Calculated properties

| Formula | Space group | Theory | Result | experiment |
|---|---|---|---|---|
| Zn2SiO4 | I-42m | LDA | ρ_calc 4.431 g cm⁻³; mean nearest-neighbour (NN) spacing 1.723 angstrom; a 4.662 angstrom; cell parameter along the c axis 7.685 angstrom | Zn2SiO4 (willemite, R-3): density 3.9 g/cm³ |
| wurtzite copper monoiodide | - | PBE | ρ_calc 5.627 g cm⁻³; mean nearest-neighbour (NN) spacing 2.631 angstrom; a 4.289 angstrom; cell parameter along the c axis 7.057 angstrom; mean distance d_avg of the 4 nearest atoms from the I site 2.633 angstrom | a = 4.31 Å (wurtzite, 298 K); CuI (marshite, F-43m): density 5.63 g/cm³ |
| trigonal Ag1 Au6 Sn5 | P3m1, trigonal | PBEsol | ρ_calc 12.37 g cm⁻³; mean nearest-neighbour (NN) spacing 2.845 angstrom; a 3.342 angstrom; cell parameter along the c axis 26.13 angstrom; mean distance d_avg of the 12 nearest atoms from the Sn site 3.201 angstrom | - |
| monoclinic Al5 Au1 Cu4 | C2/m, monoclinic | PBE | ρ_calc 6.549 g cm⁻³; mean nearest-neighbour (NN) spacing 2.496 angstrom; a 12.32 angstrom; unit-cell parameter b 4.118 angstrom; cell parameter along the c axis 7.084 angstrom; interaxial angle β in the conventional cell 124.2 deg | - |
| tetragonal N3 Ti1 W2 | I4/mmm, tetragonal | PBEsol | ρ_calc 12.86 g cm⁻³; mean nearest-neighbour (NN) spacing 2.087 angstrom; a 3.022 angstrom; cell parameter along the c axis 12.94 angstrom; mean distance d_avg of the 6 nearest atoms from the W site 2.136 angstrom | - |
| LiMnPO4 | I-4 | PBEsol | ρ_calc 2.999 g cm⁻³; mean nearest-neighbour (NN) spacing 1.684 angstrom; a 4.829 angstrom; cell parameter along the c axis 7.448 angstrom; mean distance d_avg of the 4 nearest atoms from the Mn site 2.038 angstrom | LiMnPO4 (lithiophilite, Pnma): density 3.34 g/cm³ |
| orthorhombic H4 Mo1 N2 Si1 | Amm2, orthorhombic | rev-vdW-DF2 | ρ_calc 2.987 g cm⁻³; mean nearest-neighbour (NN) spacing 1.640 angstrom; a 6.032 angstrom; unit-cell parameter b 9.064 angstrom; cell parameter along the c axis 3.174 angstrom; average distance from the H site to the atoms in its nearest-neighbour shell 1.601 angstrom | - |
| rhombohedral C2 N2 V1 Zr3 | R3m, rhombohedral | r2SCAN | ρ_calc 6.710 g cm⁻³; mean nearest-neighbour (NN) spacing 2.231 angstrom; a 3.230 angstrom; cell parameter along the c axis 30.96 angstrom; mean distance d_avg of the 6 nearest atoms from the Zr site 2.299 angstrom | - |